r²SCAN run on MgO (space group Fm-3m), Be migration by the vacancy mechanism, path: the lowest for long-range travel, on Mg's site, paired with a vacancy of Mg, charge -2 (remark: a rival form or path lies close; not checked against measurements) finished: lowest principal value of the saddle's elastic dipole less the ground state's orientation average (positive if it expands the crystal) = -3.3 eV, middle principal value of the saddle's elastic dipole less the ground state's orientation average (positive if it expands the crystal) = 2.1 eV, highest principal value of the saddle's elastic dipole less the ground state's orientation average (positive if it expands the crystal) = 15.0 eV
r²SCAN run on GaSb, Cu(i) migration, path: the lowest for long-range travel, charge +1 (remark: a rival form or path lies close; not checked against measurements) finished: lowest principal value of the saddle's elastic dipole less the ground state's orientation average (positive if it expands the crystal) = -1.6 eV, middle principal value of the saddle's elastic dipole less the ground state's orientation average (positive if it expands the crystal) = -1.4 eV, highest principal value of the saddle's elastic dipole less the ground state's orientation average (positive if it expands the crystal) = -1.1 eV
PBEsol run on AlAs, Ti(i) migration, path: the lowest for long-range travel, charge +1 (remark: not checked against measurements) finished: lowest principal value of the saddle's elastic dipole less the ground state's orientation average (positive if it expands the crystal) = 3.1 eV, middle principal value of the saddle's elastic dipole less the ground state's orientation average (positive if it expands the crystal) = 6.7 eV, highest principal value of the saddle's elastic dipole less the ground state's orientation average (positive if it expands the crystal) = 6.7 eV
PBEsol run on monoclinic ZrO2, Ag(i) migration, path: the lowest for long-range travel, charge +2 (remark: a rival form or path lies close; the supercell may bias an open shell's anisotropy; not checked against measurements) finished: lowest principal value of the saddle's elastic dipole less the ground state's orientation average (positive if it expands the crystal) = 9.6 eV, middle principal value of the saddle's elastic dipole less the ground state's orientation average (positive if it expands the crystal) = 11.3 eV, highest principal value of the saddle's elastic dipole less the ground state's orientation average (positive if it expands the crystal) = 19.3 eV
PBEsol run on hcp Ti, He(i) migration, path: the lowest for long-range travel (remark: a rival form or path lies close; this method missed its lab check) finished: lowest principal value of the saddle's elastic dipole less the ground state's orientation average (positive if it expands the crystal) = -3.2 eV, middle principal value of the saddle's elastic dipole less the ground state's orientation average (positive if it expands the crystal) = 1.4 eV, highest principal value of the saddle's elastic dipole less the ground state's orientation average (positive if it expands the crystal) = 2.1 eV
HSE06 run on cubic BAs, N(i) migration, path: the lowest for long-range travel, charge +1 (remark: not checked against measurements) finished: lowest principal value of the saddle's elastic dipole less the ground state's orientation average (positive if it expands the crystal) = -9.2 eV, middle principal value of the saddle's elastic dipole less the ground state's orientation average (positive if it expands the crystal) = -3.7 eV, highest principal value of the saddle's elastic dipole less the ground state's orientation average (positive if it expands the crystal) = 8.6 eV
r²SCAN run on bixbyite Y2O3, Co(i) migration, path: the lowest for long-range travel, charge +1 (remark: the supercell may bias an open shell's anisotropy; not checked against measurements) finished: lowest principal value of the saddle's elastic dipole less the ground state's orientation average (positive if it expands the crystal) = -4.6 eV, middle principal value of the saddle's elastic dipole less the ground state's orientation average (positive if it expands the crystal) = 5.3 eV, highest principal value of the saddle's elastic dipole less the ground state's orientation average (positive if it expands the crystal) = 6.8 eV
HSE06 run on wurtzite BeO (space group P63mc), N migration by the vacancy mechanism, path: the lowest for long-range travel within one plane, on O's site, paired with a vacancy of O, charge -1 (remark: a rival form or path lies close; not checked against measurements) finished: lowest principal value of the saddle's elastic dipole less the ground state's orientation average (positive if it expands the crystal) = 2.7 eV, middle principal value of the saddle's elastic dipole less the ground state's orientation average (positive if it expands the crystal) = 3.8 eV, highest principal value of the saddle's elastic dipole less the ground state's orientation average (positive if it expands the crystal) = 13.0 eV
HSE06 run on GaP, Mn(i) migration, path: the lowest for long-range travel, charge +2 (remark: not checked against measurements) finished: lowest principal value of the saddle's elastic dipole less the ground state's orientation average (positive if it expands the crystal) = -1.0 eV, middle principal value of the saddle's elastic dipole less the ground state's orientation average (positive if it expands the crystal) = 3.2 eV, highest principal value of the saddle's elastic dipole less the ground state's orientation average (positive if it expands the crystal) = 3.2 eV
HSE06 run on cubic BN, migration of the Zr(B)–Vac(B) pair, path: the lowest for long-range travel, charge -2 (remark: not checked against measurements) finished: lowest principal value of the saddle's elastic dipole less the ground state's orientation average (positive if it expands the crystal) = -23.3 eV, middle principal value of the saddle's elastic dipole less the ground state's orientation average (positive if it expands the crystal) = 6.1 eV, highest principal value of the saddle's elastic dipole less the ground state's orientation average (positive if it expands the crystal) = 26.3 eV
PBEsol run on hexagonal GeO2, Ga(i) migration, path: the lowest for long-range travel along one line, charge +3 (remark: a rival form or path lies close; not checked against measurements) finished: lowest principal value of the saddle's elastic dipole less the ground state's orientation average (positive if it expands the crystal) = -2.4 eV, middle principal value of the saddle's elastic dipole less the ground state's orientation average (positive if it expands the crystal) = -1.8 eV, highest principal value of the saddle's elastic dipole less the ground state's orientation average (positive if it expands the crystal) = 2.2 eV
RPBE run on Ni (space group Fm-3m), V migration by the vacancy mechanism, path: the lowest for long-range travel, on Ni's site, paired with a vacancy of Ni (remark: this method missed its lab check) finished: lowest principal value of the saddle's elastic dipole less the ground state's orientation average (positive if it expands the crystal) = -1.1 eV, middle principal value of the saddle's elastic dipole less the ground state's orientation average (positive if it expands the crystal) = 0.2 eV, highest principal value of the saddle's elastic dipole less the ground state's orientation average (positive if it expands the crystal) = 7.5 eV
HSE06 run on HfSiO4 (space group I41/amd), N migration by the vacancy mechanism, path: the lowest for long-range travel along one line, on O's site, paired with a vacancy of O, charge -1 (remark: a rival form or path lies close; not checked against measurements) finished: lowest principal value of the saddle's elastic dipole less the ground state's orientation average (positive if it expands the crystal) = 0.3 eV, middle principal value of the saddle's elastic dipole less the ground state's orientation average (positive if it expands the crystal) = 5.5 eV, highest principal value of the saddle's elastic dipole less the ground state's orientation average (positive if it expands the crystal) = 16.0 eV
PBEsol run on fluorite CaF2, Pt(i) migration, path: the lowest for long-range travel, charge 0 (remark: a rival form or path lies close; not checked against measurements) finished: lowest principal value of the saddle's elastic dipole less the ground state's orientation average (positive if it expands the crystal) = -5.3 eV, middle principal value of the saddle's elastic dipole less the ground state's orientation average (positive if it expands the crystal) = 0.7 eV, highest principal value of the saddle's elastic dipole less the ground state's orientation average (positive if it expands the crystal) = 2.3 eV
r²SCAN run on A-La2O3, migration of the Sc(La)–Vac(La) pair, path: the lowest for long-range travel within one plane, charge -3 (remark: a rival form or path lies close; not checked against measurements) finished: lowest principal value of the saddle's elastic dipole less the ground state's orientation average (positive if it expands the crystal) = -3.3 eV, middle principal value of the saddle's elastic dipole less the ground state's orientation average (positive if it expands the crystal) = 1.5 eV, highest principal value of the saddle's elastic dipole less the ground state's orientation average (positive if it expands the crystal) = 18.9 eV
RPBE run on Ta (space group Im-3m), vacancy-mediated vanadium diffusion on the Ta sublattice, path: the lowest for long-range travel (remark: a rival form or path lies close; the same calculation in PBEsol missed its lab check) finished: lowest principal value of the saddle's elastic dipole less the ground state's orientation average (positive if it expands the crystal) = 1.6 eV, middle principal value of the saddle's elastic dipole less the ground state's orientation average (positive if it expands the crystal) = 2.5 eV, highest principal value of the saddle's elastic dipole less the ground state's orientation average (positive if it expands the crystal) = 2.5 eV
r²SCAN run on InP, K(i) migration, path: the lowest for long-range travel, charge +1 (remark: this method missed its lab check) finished: lowest principal value of the saddle's elastic dipole less the ground state's orientation average (positive if it expands the crystal) = -6.7 eV, middle principal value of the saddle's elastic dipole less the ground state's orientation average (positive if it expands the crystal) = 7.4 eV, highest principal value of the saddle's elastic dipole less the ground state's orientation average (positive if it expands the crystal) = 7.4 eV
r²SCAN run on rock-salt ZrN, migration of the Sn(Zr)–Vac(Zr) pair, path: the lowest for long-range travel (remark: a rival form or path lies close; not checked against measurements) finished: lowest principal value of the saddle's elastic dipole less the ground state's orientation average (positive if it expands the crystal) = 10.1 eV, middle principal value of the saddle's elastic dipole less the ground state's orientation average (positive if it expands the crystal) = 15.5 eV, highest principal value of the saddle's elastic dipole less the ground state's orientation average (positive if it expands the crystal) = 30.1 eV
DD-r2SCAN run on theta-Al2O3, Ta(i) migration, path: the lowest for long-range travel along one line, charge +2 (remark: a rival form or path lies close; the supercell may bias an open shell's anisotropy; not checked against measurements) finished: lowest principal value of the saddle's elastic dipole less the ground state's orientation average (positive if it expands the crystal) = -5.1 eV, middle principal value of the saddle's elastic dipole less the ground state's orientation average (positive if it expands the crystal) = -0.1 eV, highest principal value of the saddle's elastic dipole less the ground state's orientation average (positive if it expands the crystal) = 4.4 eV
PBEsol run on zinc-blende SiC, migration of the S(Si)–Vac(Si) pair, path: the lowest for long-range travel, charge +1 (remark: not checked against measurements) finished: lowest principal value of the saddle's elastic dipole less the ground state's orientation average (positive if it expands the crystal) = -7.3 eV, middle principal value of the saddle's elastic dipole less the ground state's orientation average (positive if it expands the crystal) = 11.8 eV, highest principal value of the saddle's elastic dipole less the ground state's orientation average (positive if it expands the crystal) = 24.9 eV
r²SCAN run on zircon (ZrSiO4), Ga(i) migration, path: the lowest for long-range travel along one line, charge +3 (remark: not checked against measurements) finished: lowest principal value of the saddle's elastic dipole less the ground state's orientation average (positive if it expands the crystal) = 0.4 eV, middle principal value of the saddle's elastic dipole less the ground state's orientation average (positive if it expands the crystal) = 2.7 eV, highest principal value of the saddle's elastic dipole less the ground state's orientation average (positive if it expands the crystal) = 3.3 eV
HSE06 run on zinc-blende GaAs (space group F-43m), Zn migration by the interstitial mechanism, path: the lowest for long-range travel, charge 0 (remark: a rival form or path lies close; the same calculation in r2SCAN missed its lab check) finished: lowest principal value of the saddle's elastic dipole less the ground state's orientation average (positive if it expands the crystal) = -2.1 eV, middle principal value of the saddle's elastic dipole less the ground state's orientation average (positive if it expands the crystal) = -1.0 eV, highest principal value of the saddle's elastic dipole less the ground state's orientation average (positive if it expands the crystal) = 3.1 eV